{"compound": "Ni3Fe2Mn", "space_group": "Pmmm, orthorhombic", "system": "+1.5% (100) biaxial strain", "method": "DFT (PBEsol)", "longest distance from Mn to its first shell of neighbours [Å]": 2.516, "strain normal to the (100) plane [%]": -0.482}
{"compound": "MnCdTe2", "space_group": "Cm, monoclinic", "system": "+2.4% [010] uniaxial strain", "method": "DFT (PBEsol)", "longest distance from Mn to its first shell of neighbours [Å]": 2.717, "mean transverse strain [%]": -0.903}
{"compound": "CuMnO2", "space_group": "P-1", "method": "DFT (PBEsol)", "longest distance from Mn to its first shell of neighbours [Å]": 1.926}
{"compound": "MnCu3", "space_group": "Pmmm, orthorhombic", "system": "-1.5% (001) biaxial strain", "method": "DFT (PBEsol)", "longest distance from Mn to its first shell of neighbours [Å]": 2.588, "strain normal to the (001) plane [%]": 1.218}
{"compound": "AlMnO3", "space_group": "P-1, triclinic", "system": "+2.4% (001) biaxial strain", "method": "DFT (PBE)", "longest distance from Mn to its first shell of neighbours [Å]": 2.242, "strain normal to the (001) plane [%]": -1.577}
{"compound": "Mn4Se3Te", "space_group": "Pmm2, orthorhombic", "system": "-2.4% [100] uniaxial strain", "method": "DFT (PBE)", "longest distance from Mn to its first shell of neighbours [Å]": 3.257, "mean transverse strain [%]": 0.713}
{"compound": "RhMnLiO4", "space_group": "Imma, orthorhombic", "system": "-1% [100] uniaxial strain", "method": "DFT (PBEsol)", "longest distance from Mn to its first shell of neighbours [Å]": 1.916, "mean transverse strain [%]": 0.267}
{"compound": "Ni6Co3FeMn2", "space_group": "Pmm2, orthorhombic", "system": "-0.8% (001) biaxial strain", "method": "DFT (PBE)", "longest distance from Mn to its first shell of neighbours [Å]": 2.544, "strain normal to the (001) plane [%]": 0.858}
{"compound": "NiMn", "space_group": "Amm2", "system": "at 5 GPa", "method": "DFT (PBEsol)", "longest distance from Mn to its first shell of neighbours [Å]": 2.480, "change in volume [%]": -2.599}
{"compound": "manganese thiochromite (MnCr2S4)", "space_group": "C2/m, monoclinic", "system": "+1.2% [010] uniaxial strain", "method": "DFT (PBEsol)", "longest distance from Mn to its first shell of neighbours [Å]": 2.463, "mean transverse strain [%]": -0.257}
{"compound": "MnFeNi6", "space_group": "Cmmm", "system": "+3% biaxial strain in the (001) plane", "method": "DFT (PBEsol)", "longest distance from Mn to its first shell of neighbours [Å]": 2.565, "strain normal to the (001) plane [%]": -3.449}
{"compound": "MnFe4Co3", "space_group": "Pm", "system": "-1.5% uniaxial strain along [001]", "method": "DFT (PBEsol)", "longest distance from Mn to its first shell of neighbours [Å]": 2.448, "mean transverse strain [%]": 0.336}